Calculated properties

- AuRu2Hf3 [P4/mmm]: GGA-PBEsol elastic stiffness c33 254.7 GPa, elastic stiffness c44 71.51 GPa, Poisson's ratio (Voigt–Reuss–Hill average) 0.334, isotropic aggregate VP 4.367 km/s, polycrystalline shear wave velocity 2.180 km/s, Debye temperature from elastic constants 281.1 K